When the (011̄1) facet of KTlBiF₆ (P3) is calculated with r2SCAN, the surface formation energy is 0.31 J/m^2.

When CoZr₃S₆ (Cm) is calculated with r2SCAN, the volume per atom is 20.6 Å^3/atom.

When LiFe₂₁O₃₂ (C2) is calculated with r2SCAN+U, the volume per atom is 10.8 Å^3/atom.

When GdIrO₃ (I4/mmm) is calculated with r2SCAN, the formation energy from the elements is -2.09 eV/atom.